Computed values

| Compound | Space group | System | Functional | Remark | Isotropic ²⁷Al hyperfine coupling a [MHz] | Axial ²⁷Al hyperfine coupling b (A∥ = a + 2b) [MHz] |
|---|---|---|---|---|---|---|
| α-Al2O3 | R-3c | vacancy of Al next to interstitial H, charge 0, spin 1, about C1 symmetry, nucleus: Al with 6 O at 1.82 to 1.99 Å, 4.91 Å from the atom with the most spin | PBEsol on HSE06 geometries | the ground state is unsure; the isotropic part lacks core polarization | -8.38 | 0.44 |
| wurtzite AlN | P63mc | Al on N's site, charge +1, spin 3/2, about C3v symmetry, nucleus: Al with 4 N at 1.85 to 1.95 Å and 1 Al at 2.61 Å, 4.58 Å from the atom with the most spin, mean of 3 alike | DD-PBE0 on HSE06 geometries | the isotropic part lacks core polarization | 5.44 | 0.72 |